Simulation summary

r2SCAN+D3(BJ) predicts that a neutral S vacancy defect (site 1 of 6) in HfTiSnS6 (P3m1, trigonal) (36-atom cell) has a theoretical occupied-unoccupied gap of 0.000 eV. r2SCAN-L predicts that Sn substituting for Sb in In7As5Sb2 (C2/m) (1 in 4) (remark: doubtful: it includes the strain energy of another functional's geometry) has an energy of substitution of 0.29 eV. OFR2 predicts that Co8AlB3 (P422, tetragonal) has a theoretical energy band gap of 0.00 eV. HSE gives a neutral Ti vacancy defect in TiTaCr4 (F-43m, cubic) (24-atom cell, from the pure elements) (remark: doubtful: it includes the strain energy of another functional's geometry) a formation enthalpy of 5.82 eV. HSE06+D3 gives Hf4Te3SH4Br4 (R3m, rhombohedral) a theoretical energy band gap of 2.22 eV. r2SCAN+rVV10 predicts that a Sb dopant on a Te site (site 2 of 3) in ordered PbSe0.5Te0.5 (Pm, monoclinic) (1 in 6) (remark: doubtful) has an energy of substitution of 1.29 eV. GGA-PBEsol predicts that a Ni dopant on a Cu site in SrCu2O4 (I41/a, tetragonal) (1 in 8) has an energy of substitution of -0.51 eV. r²SCAN gives a (001)-oriented surface of rock-salt cadmium monoxide (11.8 Å film) a conduction band minimum below the vacuum level of 4.80 eV.